At the PBE+U level, a neutral Ag vacancy in silver chromium disulfide (AgCrS₂) in R3m (-2% biaxial strain in the (0001) plane, 28-atom supercell) (remark: doubtful: the moment doesn't fit the electron count, so bands are partly filled on this k-mesh) shows a net spin magnetisation per cell of 20.15 Bohr magnetons and a maximum spin magnetic moment on a single atom of 3.189 Bohr magnetons. At the rev-vdW-DF2 level, a nanosheet of SnSb₂Te₄ in R-3m (2L) shows an energy of cleavage of 0.36 J/m2. According to HSE06@PBE, the (11-20) surface plane of ordered Ga₀.₅Al₀.₅As in P3m1 (slab thickness = 10.1 Å) has an E_vac − E_CBM of 3.68 eV. At the DFT (PBE) level, the (100) surface plane of TiIrO₄ in Cmmm (slab thickness = 9.6 Å) shows a calculated band gap of 0.00 eV.